Computed values

OFR2 run on Au₂BaGa₂ (P4/nmm), neutral point defect V_{Ga} (5-fold site), 40-atom cell finished: DOS near E_F (about ±0.4 eV) = 0.514 states/eV per atom